Calculated properties

hydroxylated MgO(111), with 13.1 bridging OH per nm², band of the O-H stretch of weakly hydrogen-bonded OH bonded to Hf and three Mg (the lower in wavenumber of 2 such; one mode per cell) at the reacting site after the step O-H* + Hf(NMe2)4 → O-Hf(NMe2)3* + HNMe2, 0.9 nm² cell; DFT-PBEsol (remark: such values missed their lab check in r2SCAN+rVV10; the product may have lower forms); harmonic wavenumber: 3588 cm-1
Ru(C2H5)Cp(CO)2 adsorbed on Ru(10-15) precovered with 4.1 C2H5 per nm², 1.69 nm² surface supercell; optB88-vdW//rev-vdW-DF2 (remark: the same calculation in rev-vdW-DF2 missed its lab check on clean surfaces; it binds differently on the clean surface); change in adsorption energy from the clean surface (positive if weaker): 1.42 eV
MoOCl4* dissociation into MoCl4* and O* on the Si-terminated (112) surface of tetragonal MoSi2 with 7.3 preadsorbed H atoms per nm², 1.24 nm² surface supercell; harmonic transition-state theory on RPBE//rev-vdW-DF2 (remark: the barrier may be too high, as the path starts above the reactants' lowest state; the surface itself rearranges; the layer rearranges into a higher form than its reference, and a lower one may exist; any barrier to entering the layer is left out; may be too fast, as any rise to the separated fragments isn't counted); log10 of the reaction probability per collision from the gas (300 °C, if the layer doesn't block it): -13.9
alpha-quartz SiO2 in P3221, Ga on Si's site next to interstitial Li, charge 0; DFT (r2SCAN) (remark: such values missed their lab check); initial-state O 1s binding-energy shift from the perfect crystal (mean over 2 atoms 1.3 Å from the defect's centre): -0.47 eV; initial-state O 1s binding-energy shift from the perfect crystal (one atom 2.7 Å from the defect's centre): -0.87 eV; initial-state Si 2p binding-energy shift from the perfect crystal (mean over 2 atoms 2.8 Å from the defect's centre): -0.28 eV; initial-state O 1s binding-energy shift from the perfect crystal (one atom 2.8 Å from the defect's centre): -0.88 eV; initial-state O 1s binding-energy shift from the perfect crystal (mean over 2 atoms 3.1 Å from the defect's centre): 0.77 eV; initial-state O 1s binding-energy shift from the perfect crystal (mean over 2 atoms 3.6 Å from the defect's centre): -0.02 eV
gaseous MoMe(CO)2, name: dicarbonyl(methyl)molybdenum; G0W0@ωB97X-D3(BJ)//ωB97X-D3(BJ) (remark: not checked against measurements); binding energy of occupied level 1 (counted from the highest, with levels of like energy grouped): 7.3 eV; binding energy of occupied level 2 (counted from the highest, with levels of like energy grouped): 7.8 eV; binding energy of occupied level 3 (counted from the highest, with levels of like energy grouped): 8.0 eV; binding energy of occupied level 4 (counted from the highest, with levels of like energy grouped): 8.4 eV; binding energy of occupied level 5 (counted from the highest, with levels of like energy grouped): 10.0 eV; binding energy of occupied level 6 (counted from the highest, with levels of like energy grouped): 13.8 eV
reaction Rh(C2H4)2(Cp)* → Rh(C2H4)2* + (Cp)* on Rh(111) precovered with 10.2 O per nm², 1.57 nm² surface supercell; optB88-vdW//rev-vdW-DF2 (remark: the same calculation in rev-vdW-DF2 missed its lab check on clean surfaces' barriers; the barrier may be too high, as the path starts above the reactants' lowest state; DFT didn't follow the whole path); energy of the transition state relative to the gas-phase reactant: 0.03 eV
Ni3Si in Pm-3m, Os migration by the vacancy mechanism, on Ni's site, paired with a vacancy of Ni; RPBE on r2SCAN geometries (remark: not checked against measurements); solute-vacancy binding energy (positive if they attract): 0.19 eV
beta-Ga2O3 in C2/m, Be on Ga's site next to a vacancy of Ga, charge -1, spin 1/2, on the Ga site with 4 O at a mean 1.84 Å and the Ga site with 6 O at a mean 2.00 Å, about C1 symmetry, nucleus: O with 1 O at 1.30 Å and 1 Ga at 1.97 Å, 1.3 Å from the atom with the most spin; hybrid DFT (HSE06) (remark: this charge is never the stable one; the ground state is unsure); net p spin on the atom (in its PAW sphere): 0.367 electrons